PET-OMAD-S (machine-learned potential) predicts that ZnRu₄Ni₂Hf in Amm2, #38 (-0.75% isotropic strain within the (001) plane) has an E_strained − E_unstrained of 1.693 meV/atom and an average of the two in-plane principal stresses (tension taken as positive) of -2.750 GPa. HSE06 gives Al₃Np in Pm3̄m, #221 (+4.5% strain along the [110] axis, no transverse cell relaxation) (remark: not the ground state) an electronic density of states near the Fermi level (within about 0.2 eV) of 0.359 states/eV per atom, a spin polarisation near the Fermi level of -14.34 %, a maximum site-projected spin moment of 3.607 μB, an E_strained − E_unstrained of -106.4 meV/atom and a longitudinal stress in uniaxial tension (+) or compression (−) of 3.495 GPa. When unstrained Al3Np (AuCu3 type, Pm-3m) is measured, the ordered moment is 1.2 μB (for Np, neutron diffraction or Mössbauer). HSE06 predicts that Al₂AuS₃I in Cm, #8 has an average distance from the Au site to its 4 nearest neighbors of 2.615 Å. PBEsol gives CuPN2 in I-42d a hole effective mass mh* harmonically averaged over directions of 1.742 m_0, a VRH shear modulus G of 104.4 GPa, a Young's modulus (Voigt–Reuss–Hill average) of 271.4 GPa, a single-crystal elastic constant C11 of 313.3 GPa and a single-crystal elastic constant C12 of 165.5 GPa. r2SCAN predicts that Ag₂LaO₄ in I4₁/a, #88 (fixed LaCu₂O₄ cell) has a mean distance to the closest neighbouring atom of 2.039 Å and an average distance from the Ag site to its 4 nearest neighbors of 1.995 Å. r2SCAN gives Mn₂V in Fd3̄m, #227 a heat of formation of 0.17 eV atom⁻¹. PBEsol gives AlCu₂Rh₂Ti₃ in Pmm2, #25 an atomic volume of 14.2 Å^3/atom. GFN1-xTB (tight binding) gives Ge₂Si₅C in P3m1, #156 (at 3 GPa) an atomic volume of 19.1 Å^3/atom.